amorphous SiO2 with 4.1×10¹⁴ OH/cm², reaction O-H* + Mo(MeCp)(CO)2(NO) → O-Mo(CO)2(NO)* + MeCpH (Mo(MeCp)(CO)2(NO) = dicarbonyl(methylcyclopentadienyl)(nitrosyl)molybdenum) at a full inhibitor layer of (dimethylamino)trimethylsilane (bound by SiMe3(NMe2) + H* → SiC3H9* + C2H7N; 2.8 per nm²), less one molecule per cell,, 1.45 nm² cell, gas at 10 Pa; transition-state theory on ωB97M-V//r2SCAN+rVV10 (remark: not checked against measurements; from a constrained structure, not a true saddle; one patch of a glass that a learned potential made; the slab has a lower form; with estimated vibrations); Arrhenius parameter Ea for the rate constant from the adsorbed state at 250 °C 1.26 eV; log10 of the first-order rate constant for reaction of the adsorbed species, in s⁻¹, at 250 °C 0.7; log10 of the reaction probability per surface collision at 250 °C -10.7
amorphous HfO2 with 6.7×10¹⁴ OH/cm², (cyclopentadienyl)tris(dimethylamido)hafnium adsorbed on a full inhibitor layer of 1-hexyne (bound by BuCCH + OH* → C6H9* + H2O; 5.0 per nm²), 1.19 nm² cell; rev-vdW-DF2//r2SCAN+rVV10 (remark: not checked against measurements; one patch of a glass that a learned potential made); molecular adsorption energy (negative if bound) -0.75 eV
bare (100) face of TiN, tricarbonyl(cycloheptatriene)molybdenum adsorbed on a full inhibitor layer of pyridine (bound by pyridine → C5H4N* + ½ H2; 4.5 per nm²), less one molecule per cell,, 1.78 nm² cell; transition-state theory on optB88-vdW//r2SCAN+rVV10 (remark: not checked against measurements; its electronic state is in doubt; with estimated vibrations); decadic logarithm of the molecular desorption rate constant in s⁻¹ at 150 °C 10.4; decadic logarithm of the molecular desorption rate constant in s⁻¹ at 250 °C 11.8; decadic logarithm of the molecular desorption rate constant in s⁻¹ at 350 °C 12.8
W(110) with a (2×1) overlayer of 0.5 ML O in threefold hollow sites, reaction Ru(tmm)(CO)3 → Ru(tmm)(CO)2* + CO* (Ru(tmm)(CO)3 = tricarbonyl(trimethylenemethane)ruthenium), 1.13 nm² cell; optB88-vdW//r2SCAN+rVV10 (remark: r2SCAN+rVV10 missed its lab check on barriers; a lower path may exist; the saddle may be that of another motion); ΔETS (vs. separated reactants) -0.60 eV
Cu(111) (clean surface), reaction HfCp2Me2 → HfC11H13* + CH3* (HfCp2Me2 = bis(cyclopentadienyl)dimethylhafnium) at a full inhibitor layer of pyridine (bound by pyridine → C5H4N* + ½ H2; 4.7 per nm²), 1.48 nm² cell, gas at 10 Pa; transition-state theory on optB88-vdW//r2SCAN+rVV10 (remark: not checked against measurements; a structure isn't fully relaxed; a surface atom is drawn up, over an unknown barrier; from a constrained structure, not a true saddle; the final products' energy is unknown; the inhibitors move aside, over an unknown barrier; with estimated vibrations); log10 of the site-normalized net reaction rate in s⁻¹ at 150 °C, with competing channels neglected -50.6; log10 of the site-normalized net reaction rate in s⁻¹ at 250 °C, with competing channels neglected -41.3; log10 of the site-normalized net reaction rate in s⁻¹ at 350 °C, with competing channels neglected -35.0
Ru(0001)-(2×2)-O (0.25 ML, hcp sites), reaction Hf(MeCp)2Me(OMe) → Hf(MeCp)2(OMe)* + Me* (Hf(MeCp)2Me(OMe) = methoxo(methyl)bis(methylcyclopentadienyl)hafnium), 1.01 nm² cell, gas at 10 Pa; transition-state theory on rev-vdW-DF2//r2SCAN+rVV10 (remark: this method missed its lab check on sticking probabilities; a lower path may exist; crowded by its periodic images; the product can fall back, so it assumes a further step that takes 1 s); log10 of the site-normalized net reaction rate in s⁻¹ at 150 °C, with competing channels neglected 4.1; log10 of the site-normalized net reaction rate in s⁻¹ at 250 °C, with competing channels neglected 4.1; log10 of the site-normalized net reaction rate in s⁻¹ at 350 °C, with competing channels neglected 2.7; log10 of the site-normalized net reaction rate in s⁻¹ at 450 °C, with competing channels neglected 0.2